DFT-r2SCAN predicts that monoclinic YTiIrO6 [C2/c, no. 15] has an average Bader volume of Y of 12.8 Å^3, an average Bader volume of Ti of 6.8 Å^3, an average Bader volume of Ir of 11.3 Å^3 and an average Bader volume of O of 13.3 Å^3.
DFT-r2SCAN gives orthorhombic NaCaBeSi2O6F [P212121, no. 19] an average Bader volume of Na of 8.3 Å^3, an average Bader volume of Ca of 11.8 Å^3, an average Bader volume of Be of 1.3 Å^3, an average Bader volume of Si of 2.8 Å^3, an average Bader volume of O of 15.6 Å^3 and an average Bader volume of F of 15.1 Å^3.
r2SCAN+rVV10 gives tetragonal NiFeSe2 [P-4m2, no. 115] an average Bader volume of Ni of 12.8 Å^3, an average Bader volume of Fe of 11.5 Å^3 and an average Bader volume of Se of 26.3 Å^3.
DFT-r2SCAN gives monoclinic V3CrIr6 [P21/m, no. 11] an average Bader volume of V of 8.9 Å^3, an average Bader volume of Cr of 9.5 Å^3 and an average Bader volume of Ir of 16.8 Å^3.